Computed values

Formula  Space group  Functional  Result
SrPd4Si4  I4/m, no. 87  r²SCAN  elastic constant C16 13.7 GPa
Mg3ZnGa3  C2/m, no. 12  r²SCAN  elastic constant C11 107 GPa; elastic constant C12 27.1 GPa; elastic constant C13 56.6 GPa; elastic constant C22 93.9 GPa; elastic constant C23 49.1 GPa; elastic constant C33 65.5 GPa
MoN2F4  P-1  r²SCAN+U+rVV10  elastic constant C44 1.7 GPa; elastic constant C55 4.5 GPa; elastic constant C66 14.0 GPa; elastic constant C14 0.2 GPa; elastic constant C15 0.2 GPa; elastic constant C16 1.6 GPa
Y4AlTeSe2  P2/m  r²SCAN+rVV10  elastic constant C44 58.5 GPa; elastic constant C55 55.3 GPa; elastic constant C66 42.6 GPa; elastic constant C15 -17.1 GPa; elastic constant C25 25.9 GPa; elastic constant C35 6.2 GPa
YSn  Cmcm, no. 63  r²SCAN  elastic constant C11 109 GPa; elastic constant C12 44.7 GPa; elastic constant C13 54.6 GPa; elastic constant C22 104 GPa; elastic constant C23 46.4 GPa; elastic constant C33 111 GPa
KMo3O6(PO4)2  P21/m, no. 11  r²SCAN+U  elastic constant C46 -0.7 GPa
MgTi2VO6  R3, no. 146  r²SCAN+U  elastic constant C15 4.0 GPa
SrNiSi2O6  C2/c, no. 15  r²SCAN+U  elastic constant C46 -9.0 GPa
YPdGa  Pnma, no. 62  r²SCAN  elastic constant C11 135 GPa; elastic constant C12 63.4 GPa; elastic constant C13 78.4 GPa; elastic constant C22 177 GPa; elastic constant C23 95.1 GPa; elastic constant C33 153 GPa
C12H16N6O10  P-1  r²SCAN+rVV10  elastic constant C45 1.4 GPa; elastic constant C46 1.1 GPa; elastic constant C56 0.8 GPa
Sr3Al2SnO9  P-3m1, no. 164  r²SCAN  elastic constant C11 271 GPa; elastic constant C12 107 GPa; elastic constant C13 112 GPa; elastic constant C33 271 GPa; elastic constant C44 81.6 GPa; elastic constant C14 -6.4 GPa
La3Y2Ga3O12  Ia-3d, no. 230  r²SCAN  elastic constant C11 241 GPa; elastic constant C12 90.8 GPa; elastic constant C44 56.7 GPa
Hf3Zr2P2  C2/m  r²SCAN  elastic constant C11 123 GPa; elastic constant C12 135 GPa; elastic constant C13 95.6 GPa; elastic constant C22 204 GPa; elastic constant C23 114 GPa; elastic constant C33 212 GPa
Ba2LaAlSe5  Cmc21  r²SCAN+rVV10  elastic constant C44 15.7 GPa; elastic constant C55 33.8 GPa; elastic constant C66 23.7 GPa
Pd4Zn3Al2  C2/m, no. 12  r²SCAN  elastic constant C11 217 GPa; elastic constant C12 138 GPa; elastic constant C13 100 GPa; elastic constant C22 220 GPa; elastic constant C23 112 GPa; elastic constant C33 233 GPa
C20H12Cd3N2O12  P-1  r²SCAN+rVV10  elastic constant C24 -12.1 GPa; elastic constant C25 -0.9 GPa; elastic constant C26 -6.5 GPa; elastic constant C34 -36.6 GPa; elastic constant C35 -9.0 GPa; elastic constant C36 7.8 GPa